Calculated properties

Calculations on Tl3InTeSe3 [Cm] with r²SCAN+rVV10 yield a net magnetization of 0.0 Bohr magnetons per atom.